Simulation summary

r2SCAN meta-GGA run on ScZr5P6 (space group C2/m, #12) finished: elastic constant C44 = 113 GPa, elastic constant C55 = 113 GPa, elastic constant C66 = 83.2 GPa, elastic constant C15 = -40.8 GPa, elastic constant C25 = 40.6 GPa, elastic constant C35 = 0.3 GPa
r2SCAN meta-GGA run on Y2Co2Al (space group C2/c, #15) finished: elastic constant C44 = 29.1 GPa, elastic constant C55 = 37.3 GPa, elastic constant C66 = 38.6 GPa, elastic constant C15 = -12.7 GPa, elastic constant C25 = -2.9 GPa, elastic constant C35 = -1.6 GPa
r2SCAN meta-GGA run on RbHg2 (space group Imma, #74) finished: elastic constant C11 = 23.5 GPa, elastic constant C12 = 9.2 GPa, elastic constant C13 = 14.7 GPa, elastic constant C22 = 20.9 GPa, elastic constant C23 = 10.5 GPa, elastic constant C33 = 17.4 GPa
r²SCAN+U run on VOF2 (space group P1) finished: elastic constant C44 = 60.3 GPa, elastic constant C55 = 61.1 GPa, elastic constant C66 = 57.0 GPa, elastic constant C14 = -25.6 GPa, elastic constant C15 = 2.3 GPa, elastic constant C16 = -2.8 GPa
r²SCAN+rVV10 run on C6H12N2S2 (space group P2_1/c, #14) finished: elastic constant C44 = 7.2 GPa, elastic constant C55 = 9.6 GPa, elastic constant C66 = 9.4 GPa, elastic constant C15 = 1.2 GPa, elastic constant C25 = -2.0 GPa, elastic constant C35 = 1.2 GPa
r²SCAN+rVV10 run on Ca4Pt (space group Cmce, #64) finished: elastic constant C11 = 46.5 GPa, elastic constant C12 = 12.3 GPa, elastic constant C13 = 16.8 GPa, elastic constant C22 = 38.2 GPa, elastic constant C23 = 10.7 GPa, elastic constant C33 = 43.4 GPa
r2SCAN meta-GGA run on CaMg3Ga (space group P2_1/m, #11) finished: elastic constant C11 = 64.3 GPa, elastic constant C12 = 25.3 GPa, elastic constant C13 = 21.4 GPa, elastic constant C22 = 60.5 GPa, elastic constant C23 = 27.5 GPa, elastic constant C33 = 67.2 GPa
r2SCAN meta-GGA run on TlCeP2S6 (space group P2_1/c, #14) finished: elastic constant C44 = 20.7 GPa, elastic constant C55 = 10.2 GPa, elastic constant C66 = 8.4 GPa, elastic constant C15 = -1.4 GPa, elastic constant C25 = -3.5 GPa, elastic constant C35 = -4.2 GPa
r2SCAN meta-GGA run on Cs2Li2SiO4 (space group P-1, #2) finished: elastic constant C11 = 102 GPa, elastic constant C12 = 25.8 GPa, elastic constant C13 = 34.8 GPa, elastic constant C22 = 96.8 GPa, elastic constant C23 = 29.4 GPa, elastic constant C33 = 46.8 GPa
r2SCAN meta-GGA run on Ti3NbC2 (space group R-3m, #166) finished: elastic constant C11 = 327 GPa, elastic constant C12 = 102 GPa, elastic constant C13 = 79.4 GPa, elastic constant C33 = 269 GPa, elastic constant C44 = 18.3 GPa, elastic constant C14 = 39.9 GPa
r²SCAN+rVV10 run on Ba3Ir (space group P6_3/mcm, #193) finished: elastic constant C11 = 17.2 GPa, elastic constant C12 = 4.9 GPa, elastic constant C13 = 3.1 GPa, elastic constant C33 = 30.1 GPa, elastic constant C44 = 2.9 GPa
r2SCAN meta-GGA run on Sc2Co2Sn2C (space group C2/m) finished: elastic constant C44 = 58.1 GPa, elastic constant C55 = 40.2 GPa, elastic constant C66 = 47.4 GPa, elastic constant C15 = 3.2 GPa, elastic constant C25 = 12.1 GPa, elastic constant C35 = 2.1 GPa
r2SCAN meta-GGA run on Pt2ZnAl (space group I4/mmm, #139) finished: elastic constant C11 = 286 GPa, elastic constant C12 = 176 GPa, elastic constant C13 = 163 GPa, elastic constant C33 = 273 GPa, elastic constant C44 = 84.1 GPa, elastic constant C66 = 136 GPa
r²SCAN+rVV10 run on C22H18N4O4 (space group P-1, #2) finished: elastic constant C11 = 19.6 GPa, elastic constant C12 = 10.5 GPa, elastic constant C13 = 11.9 GPa, elastic constant C22 = 33.1 GPa, elastic constant C23 = 16.4 GPa, elastic constant C33 = 42.6 GPa
r2SCAN meta-GGA run on Sc5ZrPd4 (space group P4/mmm, #123) finished: elastic constant C11 = 164 GPa, elastic constant C12 = 77.7 GPa, elastic constant C13 = 78.2 GPa, elastic constant C33 = 144 GPa, elastic constant C44 = 46.0 GPa, elastic constant C66 = 39.1 GPa
r2SCAN meta-GGA run on Y3Ir2Sn4 (space group C2/m, #12) finished: elastic constant C46 = 3.2 GPa
r2SCAN meta-GGA run on NbMn2Ni9 (space group P4/mmm, #123) finished: elastic constant C11 = 287 GPa, elastic constant C12 = 157 GPa, elastic constant C13 = 157 GPa, elastic constant C33 = 276 GPa, elastic constant C44 = 136 GPa, elastic constant C66 = 135 GPa
r2SCAN meta-GGA run on YPtAl2 (space group Cmcm, #63) finished: elastic constant C11 = 211 GPa, elastic constant C12 = 71.5 GPa, elastic constant C13 = 103 GPa, elastic constant C22 = 160 GPa, elastic constant C23 = 43.4 GPa, elastic constant C33 = 163 GPa
r²SCAN+U run on TiNbO4 (space group Cm, #8) finished: elastic constant C44 = 76.3 GPa, elastic constant C55 = 124 GPa, elastic constant C66 = 69.7 GPa, elastic constant C15 = -14.1 GPa, elastic constant C25 = 57.9 GPa, elastic constant C35 = -3.9 GPa
r²SCAN+rVV10 run on MnVTe4 (space group P2/m, #10) finished: elastic constant C11 = 39.7 GPa, elastic constant C12 = 23.8 GPa, elastic constant C13 = 23.8 GPa, elastic constant C22 = 77.6 GPa, elastic constant C23 = 25.3 GPa, elastic constant C33 = 80.6 GPa
r2SCAN meta-GGA run on Cu2Al6O5(BO3)4 (space group Cm, #8) finished: elastic constant C46 = -2.1 GPa
r2SCAN meta-GGA run on Cu12ZnAl3 (space group P4/mmm) finished: elastic constant C11 = 170 GPa, elastic constant C12 = 138 GPa, elastic constant C13 = 142 GPa, elastic constant C33 = 169 GPa, elastic constant C44 = 96.8 GPa, elastic constant C66 = 93.5 GPa
r2SCAN meta-GGA run on Ba4Ir2Ga3 (space group C2/m, #12) finished: elastic constant C11 = 47.6 GPa, elastic constant C12 = 34.3 GPa, elastic constant C13 = 23.1 GPa, elastic constant C22 = 77.5 GPa, elastic constant C23 = 23.7 GPa, elastic constant C33 = 54.1 GPa
r2SCAN meta-GGA run on strontium orthogermanate (space group P2_1/c, #14) finished: elastic constant C44 = 40.0 GPa, elastic constant C55 = 32.9 GPa, elastic constant C66 = 45.1 GPa, elastic constant C15 = -4.0 GPa, elastic constant C25 = -1.7 GPa, elastic constant C35 = 7.0 GPa
r²SCAN+rVV10 run on MnInAlSe4 (space group I-4, #82) finished: elastic constant C11 = 50.3 GPa, elastic constant C12 = 24.4 GPa, elastic constant C13 = 32.9 GPa, elastic constant C33 = 52.6 GPa, elastic constant C44 = 27.6 GPa, elastic constant C66 = 21.5 GPa
r2SCAN meta-GGA run on ZrNb3Fe8 (space group R3m, #160) finished: elastic constant C11 = 286 GPa, elastic constant C12 = 96.6 GPa, elastic constant C13 = 95.8 GPa, elastic constant C33 = 291 GPa, elastic constant C44 = 85.8 GPa, elastic constant C14 = -10.3 GPa
r²SCAN+rVV10 run on α-divanadium pentoxide finished: elastic constant C11 = 270 GPa, elastic constant C12 = 131 GPa, elastic constant C13 = 41.6 GPa, elastic constant C22 = 221 GPa, elastic constant C23 = 57.0 GPa, elastic constant C33 = 48.5 GPa
r2SCAN meta-GGA run on Nb2Au (space group Fmmm, #69) finished: elastic constant C11 = 204 GPa, elastic constant C12 = 158 GPa, elastic constant C13 = 163 GPa, elastic constant C22 = 238 GPa, elastic constant C23 = 125 GPa, elastic constant C33 = 298 GPa
r2SCAN meta-GGA run on Lu2Ti4O11 (space group C2/c, #15) finished: elastic constant C44 = 72.3 GPa, elastic constant C55 = 65.6 GPa, elastic constant C66 = 84.0 GPa, elastic constant C15 = -2.9 GPa, elastic constant C25 = -2.8 GPa, elastic constant C35 = -1.1 GPa
r²SCAN+rVV10 run on C12H18Au2CuN6 (space group P21) finished: elastic constant C46 = -3.2 GPa
r2SCAN meta-GGA run on In2GaF8 (space group C2/m, #12) finished: elastic constant C11 = 207 GPa, elastic constant C12 = 43.2 GPa, elastic constant C13 = 94.0 GPa, elastic constant C22 = 208 GPa, elastic constant C23 = 70.7 GPa, elastic constant C33 = 136 GPa
r2SCAN meta-GGA run on Ti2Nb6Mo (space group P-1, #2) finished: elastic constant C45 = -4.0 GPa, elastic constant C46 = -11.7 GPa, elastic constant C56 = -3.2 GPa